Calculated properties

TiVCuO4 (space group #12) was studied in PBE+U, where its volume equals 11.2 Å³ per atom.